DFT results

crystal & system & functional & remark & core-level Zr 3d5/2 binding energy (from the vacuum level of the adsorbate-free surface, calibrated to one measured line) [eV] \\
\hline
(101)-oriented α-cristobalite SiO$_{2}$ with a single-silanol surface concentration of 4.9 × 10¹⁴ cm⁻² & Zr atom (in C6H17N3Zr; bonded to 3 N, and to 2 O of the surface) of the adsorbed product of the step O-Zr(NMe2)3* + H → O-Zr(NMe2)2(NMeCH2)* + H2 (earlier: Zr(NMe2)4 binds at O-H and loses NMe2 as HNMe2), adsorbed at an areal density of 0.61/nm² & HSE06 ΔSCF on r²SCAN+rVV10 geometries & its lab check passed, but had no case like this; its calibration, in a metal, may not carry over; the product may have lower forms; less sure for a transition metal in a compound & 185.54 \\